PBEsol ΔSCF on r²SCAN+rVV10 geometries run on surface-hydroxylated (0001) α-Al2O3 (areal density of bridging OH = 15.3 nm⁻²), Al atom (in C2H6Al; bonded to 2 C, and to 2 O of the surface) of the adsorbed product of the step O-H* + AlMe3 → O-AlMe2* + CH4, at a coverage of 0.73/nm² (remark: its lab check passed, but had no case like this; the product may have lower forms) finished: core-level Al 2p3/2 binding-energy shift (relative to the substrate's own line) = -0.54 eV